DFT results

formula  space group  system  method  result
tetragonal CSi7  P-4m2  under 5 GPa pressure  PBEsol+D3(BJ)  density of electronic states g(E) within roughly 0.2 eV on either side of the Fermi level 0.058 states/eV per atom
D022 Ni3V  -  under biaxial strain of +1.5% in the (001) plane, other dimensions fixed  r2SCAN+rVV10  density of electronic states g(E) within roughly 0.2 eV on either side of the Fermi level 0.627 states/eV per atom; mean Fermi velocity ⟨v_F⟩ 2.840 10⁵ m/s; E_strain 7.778 meV per atom; mean in-plane stress σ_∥ (positive = tensile) 7.592 GPa